DFT results

the aqueous equilibrium [HfCl2(H2O)5]²⁺ + Cl⁻ ⇌ [HfCl3(H2O)5]⁺ was studied in PBE0-D3(BJ)/SMD//B3LYP-D4 with no outer waters (remark: the same calculation in ωB97M-V/SMD missed its lab check; the method's mean absolute error on like measurements is 8.8 log units), where its log10 of the stability constant at 25 °C equals 6.9.
Within PBE0-D3(BJ), the gas-phase reaction MoOBr3 + NH3 → MoOBr2(NH2) + HBr (remark: not checked against measurements) is found to have a reaction enthalpy at 298 K of 46.4 kJ mol⁻¹ and a reaction entropy ΔSr (298 K, 1 bar) of -6 J/(mol K).
CH3O_ads → CH3_ads + O_ads on aluminum-terminated Al3Ti(110) was studied in r²SCAN+rVV10//rev-vdW-DF2 (remark: not checked against measurements), where its reaction energy relative to isolated adsorbed species, without coadsorbate interactions equals -1.07 eV.
Within PBE0-D3(BJ)//ωB97X-D3(BJ), the gas-phase reaction HfCp2Cl2 + C6H5OH → Hf(OC6H5)Cp2Cl + HCl (second reactant: a molecular model of a phenolic hydroxyl; surface modeled: an oxidised carbon mask, or a resist) (remark: not checked against measurements) is found to have an enthalpy of reaction at 298 K of 23.6 kJ mol⁻¹.
Within ωB97M-V/SMD//B3LYP-D4, the breaking of the W-O bond in a cluster model of WO3, WO2(OH)-OWO2OH, on reaction with HCl in the aqueous phase (3 further explicit waters, etchant at 1 mol/L, its parts already together, a path on which the metal first binds the new group) (remark: this method missed its lab check; includes the metal's uptake of water; the metal may hold too few waters; forms with a further bridge, which can be much lower, were left out) is found to have an electronic energy change on forming the reactant complex from the isolated reactants of -99.8 kJ mol⁻¹, a TS1 electronic energy relative to the free reactants (W-Cl bond forms) of -87.0 kJ mol⁻¹, a ΔEel(INT1, bond intact, new non-aqua ligand on the metal) vs. separated reactants of -109.2 kJ mol⁻¹, an electronic energy of the second transition state (hydrogen transfer) with respect to the isolated reactants of -65.9 kJ mol⁻¹, an electronic energy, with respect to the isolated reactants, of the second intermediate with the bond unbroken and a new group other than H2O bound to the metal centre of -86.3 kJ mol⁻¹ and a ΔE_elec of the product complex vs. separated reactants of -41.2 kJ mol⁻¹.
Cl substituting for Ti at the coincidence interface of C54 TiSi2(001) with Si-terminated 3C-SiC(111) (one solute atom per 0.59 nm², matched at 3:7 surface cells, rotated by 10.7°, SiC strained by 1.6% and 1%, with a the shortest axis and c the longest) was studied in DFT (PBEsol) (remark: the same calculation in r2SCAN missed its lab check; an idealized interface, with no sites tried inside the SiC; the two sides sheared, so it depends on the coverage; includes a transfer of charge that parted faces wouldn't have), where its Rice-Wang ΔW_sep per solute, solute retained on the cleaved SiC surface (< 0 embrittling) equals -3.90 eV.
the gas-phase dissociative electron attachment e⁻ + nBuNH2 → NH2CH2CH2 + C2H5⁻ (parent molecule: butylamine) was studied in PBE0-D3(BJ)//ωB97X-D3(BJ) (remark: not checked against measurements), where its thermochemical threshold at 0 K equals 3.98 eV.
Within rev-vdW-DF2, the reaction Si3H8* + Cl* → SiH3SiH2SiH2* + HCl* on Si-terminated C54-TiSi2(111) precovered with 10.3 Cl per nm² (1.36 nm² cell) (remark: this method missed its lab check on clean surfaces' barriers; the surface itself rearranges; the layer rearranges into a lower form than its reference; an adsorbed state may be short-lived; it may split as it lands; the layer has a lower arrangement that the search missed; the barrier may be too high, as the path starts above the reactants' lowest state; may include a further rebuilding of the surface) is found to have an activation barrier with respect to the separately adsorbed reactants of 3.00 eV.